{"compound": "In2GaSbAs2", "space_group": "P3m1", "system": "(11-20) surface, 4.4 Å film", "method": "DFT-LDA", "EA [eV]": 4.03}
{"compound": "baddeleyite-type TiO2", "space_group": "P21/c", "system": "(001) surface, 10.0 Å film", "experimental value": "TiO2 (phase not stated): electron affinity = 4.1 eV", "method": "r²SCAN", "EA [eV]": 4.84}
{"compound": "antifluorite K2S", "system": "(111) slab, film thickness 8.5 Å", "method": "DFT-LDA", "EA [eV]": 1.47}
{"compound": "CrSiTe3", "system": "Fe_Cr in a sheet, 1 out of 6", "method": "r²SCAN", "EA [eV]": 4.62}
{"compound": "Ga2AsSb", "space_group": "R3m, No. 160", "system": "(11-20) slab, film thickness 8.3 Å", "method": "GGA-PBEsol", "EA [eV]": 4.00}
{"compound": "GaS", "space_group": "P-6m2", "system": "sheet, 2 layers", "method": "r2SCAN+rVV10", "EA [eV]": 3.83}
{"compound": "In4GaSb5", "space_group": "R3m, No. 160", "system": "(11-20) slab, film thickness 9.3 Å", "method": "GGA-PBE", "EA [eV]": 3.86}
{"compound": "SiGe", "space_group": "Pmma, No. 51", "system": "(100) slab, H-passivated thin film, t = 4.0 Å", "method": "GGA-PBE", "EA [eV]": 2.91}
{"compound": "NaBiSe2", "space_group": "Fd-3m", "system": "(001) surface, 12.1 Å film", "method": "GGA-PBE", "EA [eV]": 3.44}
{"compound": "GaAlN2", "space_group": "Pmn21, No. 31", "system": "(100) slab, film thickness 9.4 Å", "method": "PBE+D3", "EA [eV]": 3.25}
{"compound": "zinc-blende CuCl", "system": "(110) slab, film thickness 9.4 Å", "method": "DFT-LDA", "EA [eV]": 4.39}
{"compound": "In3Al2GaP3As3", "space_group": "Cm, No. 8", "system": "(010) slab, film thickness 6.1 Å", "method": "PBE0@PBE", "EA [eV]": 4.23}
{"compound": "BiSbTe3", "system": "2D sheet", "method": "GGA-PBE", "EA [eV]": 4.42}
{"compound": "cubic AlP", "system": "(110) slab, film thickness 7.7 Å", "method": "GGA-PBE", "EA [eV]": 4.32}
{"compound": "ferroelectric orthorhombic ZrO2", "system": "(100) slab, film thickness 7.9 Å", "experimental value": "ZrO2 (phase not stated): electron affinity = 2.5 eV", "method": "vdW-DF-cx", "EA [eV]": 3.57}
{"compound": "HfSiO4", "space_group": "Cmmm, No. 65", "system": "(010) slab, film thickness 13.1 Å", "method": "GGA-PBE", "EA [eV]": 5.54}
{"compound": "alpha-Ga2O3", "system": "(10-11) slab, film thickness 4.2 Å", "experimental value": "Ga2O3 (C2/m): electron affinity = 4 eV", "method": "HSE06@PBE", "EA [eV]": 4.59}
{"compound": "rock-salt CsCl", "space_group": "Fm-3m, No. 225", "system": "(110) slab, film thickness 4.9 Å", "method": "HSE", "EA [eV]": 1.06}
{"compound": "zinc-blende GaSb", "space_group": "F-43m, No. 216", "system": "(110) slab, film thickness 8.8 Å", "experimental value": "electron affinity = 4.06 eV (single crystal, (110) face, photoelectric threshold minus gap)", "method": "SCAN", "EA [eV]": 4.11}
{"compound": "Ga2SeS", "system": "neutral S_Se in a sheet, supercell of 36 atoms", "method": "DFT-LDA", "remark": "doubtful", "EA [eV]": 4.01}
{"compound": "WMoTe3S", "system": "2D sheet", "method": "GGA-PBE", "remark": "doubtful", "EA [eV]": 3.60}
{"compound": "Si2Ge2H", "system": "sheet, with Br for the outermost H", "method": "HSE06@PBE", "EA [eV]": 4.64}
{"compound": "HfSSe", "space_group": "P3m1, No. 156", "system": "2D sheet, 2-layer", "method": "r²SCAN", "remark": "doubtful", "EA [eV]": 5.11}
{"compound": "SnGe", "space_group": "P3m1, No. 156", "system": "(11-20) slab, H-passivated thin film, t = 8.6 Å", "method": "GGA-PBEsol", "EA [eV]": 3.94}
{"compound": "PbFCl-type ZrOS", "system": "(101) slab, film thickness 9.3 Å", "method": "r2SCAN+D3(BJ)-ATM", "EA [eV]": 3.94}
{"compound": "β-Ga2Se3", "system": "(010) slab, film thickness 5.8 Å", "method": "PBE+D3(BJ)", "EA [eV]": 3.92}
{"compound": "Al2NP", "space_group": "P3m1, No. 156", "system": "(11-20) slab, film thickness 5.2 Å", "method": "GGA-PBE", "EA [eV]": 3.92}
{"compound": "GeSb2STe3", "space_group": "R3m", "system": "sheet, 1 layer", "method": "HSE", "remark": "doubtful", "EA [eV]": 4.20}
{"compound": "GaAlNAs", "space_group": "P3m1", "system": "(11-20) surface, 7.1 Å film", "method": "GGA-PBEsol", "EA [eV]": 4.48}
{"compound": "CdZnSeTe", "space_group": "R3m, No. 160", "system": "(11-20) slab, film thickness 8.6 Å", "method": "GGA-PBEsol", "EA [eV]": 3.97}
{"compound": "InGaS2", "space_group": "R3m", "system": "sheet, 2 layers", "method": "PBEsol+D3", "remark": "doubtful", "EA [eV]": 5.01}
{"compound": "BiSbSeTe2", "system": "2D sheet", "method": "LAK", "EA [eV]": 4.01}